Simulation summary

We ran r2SCAN + defect scattering theory on PtAl (No. 198) (remark: not checked against measurements; this defect holds the excess only above a site fraction of about 3e-06 at 400 °C; only the initial slope, as a whole at.% may add far less; may not be converged with the cell's size) and found that its residual resistivity per at.% excess Al in the dilute limit, with Al_Pt antisite defects is 53.9 μΩ cm.

When Pt2Al3 (No. 164) is calculated with r2SCAN + defect scattering theory (remark: not checked against measurements; this defect holds the excess only below a site fraction of about 4e-10 at 400 °C), the residual resistivity per at.% excess Al (dilute limit, Al interstitials as the compensating defect) is 11.6 μΩ cm.